H in place of one Rh atom 0.2 Å below the Al/Rh-terminated RhAl(110) surface, H sits at the side of the vacancy, whose formation is included by RPBE on rescaled rev-vdW-DF2 geometries (remark: the same calculation in rev-vdW-DF2 missed its lab check on pure metals) -> ΔE_sub for H replacing Rh, gas-phase ½ H2 and solid Rh references 1.43 eV, energy of the impurity at this site relative to the same kind of site 4.3 Å deep (negative means more stable here) -1.34 eV